{"formula": "elementary step *SiI₃N(C(CH₃)(NCH(CH₃)₂))(CH(CH₃)₂) → *iPr-amd + *SiI₃ on NiSi(111) (Ni/Si-terminated)", "case": "iPr-amd: N,N'-diisopropylacetamidinate", "xc": "rev-vdW-DF2", "remark": "this method missed its lab check; only an estimate, as no saddle converged; the top lies below the separated reactants or products", "TS energy vs. gas-phase reactant [eV]": -0.75}
{"formula": "Ir(211) with an adlayer of O atoms", "case": "supercell area of 1.09 nm²", "xc": "rev-vdW-DF2", "adlayer formation energy per adsorbate at 14.6/nm², with gas-phase O₂ as the reference state [eV]": -1.52, "adlayer formation energy per adsorbate at 16.4/nm², with gas-phase O₂ as the reference state [eV]": -1.43}